{"formula": "gaseous VBr3", "xc": "PBE0-D3(BJ)", "shortest center-to-ligand V-Br distance [Å]": 2.289, "r_max(V–Br), central atom to ligand [Å]": 2.301, "IAO partial charge of the central V atom [e]": 1.10, "net atomic charge of the central vanadium atom by Bader partitioning [e]": 1.56}